Computed values

PBEsol on HSE06 geometries gives fluorine incorporated on the oxygen sublattice neighboring lanthanum incorporated on the hafnium sublattice in monoclinic HfO$_2$ (charge -1, spin 1/2, on the O site with 3 Hf at a mean 2.08 Å, about C1 symmetry, nucleus: Hf with 7 O at 2.05 to 2.23 Å, 3.54 Å from the atom with the most spin) (remark: this charge is never the stable one) a Voronoi spin population of the atom of 0.015 electrons.

r²SCAN predicts that a Zn atom (bonded to 4 O; 3.24 Å from the defect) at an O vacancy (charge +2; the missing O was bonded to 1 In, 1 Ga and 2 Zn; nearest metals Zn at 2.1 Å, Zn at 2.3 Å, Ga at 2.3 Å, In at 2.6 Å and Ga at 2.9 Å) in non-crystalline In–Ga–Zn oxide with [In]:[Ga]:[Zn] = 1:1:4 (remark: such values missed their lab check; a learned potential made the glass) has a zinc-67 quadrupolar coupling C_Q of -10.6 MHz and a η$_Q$ of 0.85.

PBEsol predicts that an ordered alloy with Mg on 1 of 16 Ge sites in Ge (Fd-3m) (neutral Ge15Mg cell of symmetry F-43m, in tension along [111], other stresses relaxed) (remark: not checked against measurements; earlier instabilities weren't tested) has a theoretical tensile strength, taken at the first true-stress peak of 10.4 GPa, an engineering strain corresponding to the ideal tensile strength of 17.5 % and a change in ideal tensile strength relative to the pure host of -23.2 %.

TASK predicts that an O vacancy near the SiO$_2$/polar-GaN interfaces (1.4 Å into the amorphous SiO2 from interface 2, the N face, (000-1), of GaN against SiO2) (remark: one site in one model; a metastable level in HSE06; the same calculation in HSE06 missed its lab check) has a trap energy E$_T$ − E$_V$ for the +1/0 transition, with respect to the GaN valence band of 0.87 eV.

HSE06-D3(BJ)//r2SCAN+rVV10 with a ωB97M-V cluster correction gives the reaction Si2H6(g) → SiH3* + SiH3* (dissociative adsorption; SiH3 goes to the Ge atom and SiH3 to the Sn atom) at neighbouring atoms of two dimers in one row (bare Ge and bare Sn) on otherwise H-covered Ge(001)-2×1 (2.56 nm² cell) (remark: r2SCAN+rVV10 missed its lab check on barriers; a lower path may exist) a ΔE‡ (from the adsorbed state) of 0.96 eV, a saddle-point energy relative to the separated reactants of 0.37 eV, a reverse activation energy of 2.59 eV and an overall reaction barrier, maximum energy rise from any state to a subsequent state of 0.96 eV.

G0W0@ωB97X-D3(BJ)//ωB97X-D3(BJ) gives gaseous InHMe2 (name: hydridodimethylindium) an E$_B$ of occupied level 1 (numbered from the HOMO, degenerate levels grouped) of 9.5 eV.

optB88-vdW//rev-vdW-DF2 predicts that *H$_2$O$_2$ → *OOH + *H on CH$_2$CHCH$_2$*-precovered Rh(111), 3.0 CH$_2$CHCH$_2$* nm⁻² (1.01 nm² cell) (remark: the same calculation in rev-vdW-DF2 missed its lab check on clean surfaces' barriers; a reactant or product has no intact minimum; the clean surface's value is doubtful) has a difference in gas-referenced transition-state energy between the covered and clean surfaces (covered − clean) of 0.04 eV.

r²SCAN gives F on O's site in amorphous InGaZnO4 of low density (5.24 g/cm³) (at an O site originally bonded to Ga at 1.82 Å, In at 2.15 Å, In at 2.19 Å) (remark: a learned potential made the glass; not checked against measurements; one site in one model) a Fermi level, counted upwards from the conduction band minimum, at which the ion takes two electrons and parts into a neutral O vacancy and a distant ion (charge +1) of 0.74 eV.

r²SCAN predicts that lanthanum incorporated on the zirconium sublattice in HfZrO$_4$ (#7) (net spin 1 μB at charge 0 and 0 μB at charge -1) (remark: the same atoms are lower as another defect; from an extrapolated curve; such values missed their lab check) has a lattice relaxation energy in charge state 0, starting from the relaxed structure of charge state -1 of 0.71 eV and a mean number of phonons emitted (Huang–Rhys factor) on relaxing in charge state 0 from the charge -1 geometry of 20.

optB88-vdW//rev-vdW-DF2 predicts that the reaction N$_2$H$_4$* + F* → NH$_2$NH* + HF* on Ru(0001) precovered with 11.8 F per nm² (1.02 nm² cell) (remark: the same calculation in rev-vdW-DF2 missed its lab check on clean surfaces' barriers; an adsorbed state may be short-lived) has an E$_a$,rev (from separately adsorbed products) of 1.10 eV.

DD-PBE0 on HSE06 geometries gives Tc on Ti's site in rutile TiO2 (P42/mnm) (charge -1, spin 1, about D2h symmetry, nucleus: O with 3 Ti at 1.93 to 1.99 Å, 5.39 Å from the atom with the most spin, mean of 4 alike) (remark: the sign means little, as η is near 1) a ¹⁷O nuclear quadrupole coupling e²Qq/h of 1.41 MHz.

HSE06 predicts that aluminum incorporated on the silicon sublattice neighboring an interstitial hydrogen atom in zircon-type ZrSiO$_4$ (charge +1, spin 1/2, about C1 symmetry, nucleus: Zr with 8 O at 2.06 to 2.32 Å, 2.23 Å from the atom with the most spin) (remark: the isotropic part is numerically unsure by about 3 MHz; the isotropic part lacks core polarization) has an A(⁹¹Zr) principal value (smallest in magnitude) of 7.35 MHz, a ⁹¹Zr hyperfine interaction tensor eigenvalue of second-largest magnitude of 7.75 MHz and a largest-magnitude principal value of the ⁹¹Zr hyperfine tensor of 9.18 MHz.